When Li2SnSe3 in Imm2 is calculated with PBEsol, the electron band mass is 0.23 m0. When MoCd4 in Im-3m (on the lattice of MoIn4) is calculated with r²SCAN, the lowest optical-branch frequency at the BZ center (negative for an imaginary mode) is 26.77 cm^-1. We ran TASK on LaBiAl2O6 in Imm2 (remark: doubtful: the result may owe much to the strain of another method's geometry) and found that its calculated minimum vertical band gap is 4.724 eV. We ran HSE06 on ordered Sc0.5Al0.5N in Pmmm and found that its calculated minimum vertical band gap is 1.807 eV. When ordered Mo0.25W0.75 in P2/m (fixed TiW3 cell) is calculated with PBEsol+SOC, the average DOS within approximately ±0.2 eV of the Fermi level is 0.464 states/eV per atom and the mean Fermi velocity ⟨v_F⟩ is 7.260 10⁵ m/s. When InGa2N3 in Imm2 is calculated with GAM, the calculated E_g is 0.63 eV. When Pd2InF8 in C2/m (uniaxially strained by -0.5% along [010]) is calculated with HSE06, the calculated E_g is 0.00 eV. We ran HSE06 on ScTlSnBr6 in P312 (uniaxially strained by -0.75% along [1-100]) and found that its calculated minimum vertical band gap is 3.644 eV. We ran PBEsol+D3 on Rb2Te in P4/nmm and found that its atomic volume is 44.8 A^3/atom. We ran r²SCAN+D3(BJ)-ATM on Zn2Hg2SSe2Te in Pmm2 and found that its mixing enthalpy with respect to Pmm2 Hg4SSe2Te and Pmm2 Zn4SSe2Te is 19.29 meV per atom. When anti-K2NiF4-type Ca4As2O is calculated with PET-OMAD-S (machine-learned potential), the Hill-averaged shear modulus G_H is 42.78 GPa, the VRH Young's modulus is 103.3 GPa, the elastic stiffness coefficient c11 is 127.7 GPa, the elastic stiffness coefficient c12 is 25.64 GPa, the elastic stiffness coefficient c13 is 28.39 GPa and the elastic stiffness coefficient c33 is 111.0 GPa. When MgWSe4 in P2/c is calculated with r²SCAN, the average DOS within approximately ±0.4 eV of the Fermi level is 0.217 states/eV per atom. When BaSrZr2O6 in Imm2 is calculated with HLE16, the calculated minimum vertical band gap is 3.774 eV. When MnAgZnIn in P4mm (-1.5% uniaxial strain along [110]) is calculated with AM05, the atomic volume is 15.9 A^3/atom. When CrGaV2O8 in C2/m is calculated with HSE06, the max. atomic spin moment m_s is 2.582 Bohr magnetons. When Ba3Au2Hg2As4 in P-3m1 is calculated with PBEsol, the formation energy is -0.74 eV/atom. We ran PBEsol on CsAsSTe in R3m and found that its electron band mass is 0.14 m0. When CdSbO2F in P21/m (under biaxial strain of +1% in the (100) plane, other dimensions fixed) is calculated with HSE06+D3(BJ), the lowest optical-branch frequency at the BZ center (negative for an imaginary mode) is -34.50 cm^-1. When Mg7S2Se3Te2 in R3m (biaxial ε_∥ = -1%, (0001) plane) is calculated with r²SCAN, the calculated minimum vertical band gap is 1.941 eV. When Mg4Se3O5 in R3 is calculated with PBEsol, the hole effective mass m_h* harmonically averaged over directions is 1.697 m0 and the highest zone-center phonon frequency of the computed cell is 766.9 cm^-1. When Sc2CuAgSe4 in Cm (pressurized to 1.5 GPa) is calculated with r²SCAN, the atomic volume is 21.7 A^3/atom. When hcp Au in P63/mmc (uniaxially strained by -1% along [11-20]) is calculated with PBEsol, the calculated E_g is 0.00 eV. As measured, unstrained Au (Fm-3m) has a band gap of 0 eV (a metal, no gap). When TiGaSi in Cmcm (uniaxially strained by +0.8% along [010]) is calculated with r²SCAN (remark: without LO-TO splitting), the highest phonon wavenumber at q = 0 (without LO–TO splitting) is 403 cm^-1. We ran r²SCAN+rVV10 on Tl2CuAgS2 in P-4m2 and found that its highest zone-center phonon frequency of the computed cell is 268.7 cm^-1.